HSE predicts that trigonal PtHfS$_{3}$Te (P3m1) (+4.5% uniaxial deformation along [0001], cell otherwise fixed) has a calculated band gap of 0.82 eV.
LDA+SOC predicts that Heusler TiCo2Al (Fm-3m) (+2% uniaxial strain along [001]) has a total magnetic moment per atom of 0.09 Bohr magnetons per atom. As measured, unstrained TiCo2Al (L2_1, Fm-3m) has a saturation moment per atom of 0.175 μB.
GGA-PBEsol predicts that tetragonal Hg$_{2}$SnPb$_{2}$Se$_{5}$ (I4mm) has an atomic volume of 25.8 A^3/atom.
vdW-DF-cx gives orthorhombic ZrK$_{3}$NaSe$_{2}$S$_{2}$ (Cmm2) an atomic volume of 50.7 A^3/atom.
GGA-PBEsol gives Pd4NiCuGa2 (P4/mmm) an electronic density of states near the Fermi level (within about 0.2 eV) of 0.442 states/eV per atom.
GGA-PBEsol gives tetragonal Al$_{3}$Co$_{2}$Fe$_{2}$Si (P4/mmm) (+2% axial strain in the [001] direction) (remark: doubtful) a total magnetic moment per atom of 0.11 Bohr magnetons per atom.
LMBJ predicts that orthorhombic PdK$_{2}$F$_{3}$Cl (Amm2) (remark: doubtful) has a hole effective mass (harmonic mean over directions) of 2.912 m₀.
DD-r2SCANH gives monoclinic LiAs$_{3}$O$_{8}$ (C2/m) (under biaxial strain of -3% in the (001) plane) a calculated band gap of 4.97 eV.
HSE predicts that cubic Sn$_{2}$Ir (Fm-3m) (+1.5% biaxial strain parallel to (110), zero out-of-plane strain) has a calculated band gap of 0.00 eV. When unstrained Sn2Ir (Fm-3m) is measured, the band gap is 0 eV (a metal, no gap).
r²SCAN predicts that monoclinic Mn$_{2}$CaCs$_{2}$Te$_{4}$ (C2/m) (under biaxial strain of +1.6% in the (010) plane) has a d$_{max}$ from Te to its first coordination shell of 2.797 Å and an out-of-plane strain normal to (010) of -0.859 %.
r²SCAN predicts that Sc3In5 (Cmmm) has an atomic volume of 22.5 A^3/atom.
r²SCAN predicts that trigonal Cu$_{2}$SnIn (P-3m1) (P-3m1 configuration, 25% heteroatomic pairs) has an electronic density of states near the Fermi level (within about 0.4 eV) of 0.341 states/eV per atom and a configurational energy relative to the ordered P-3m1 structure containing 50% unlike pairs of 5.798 meV/atom.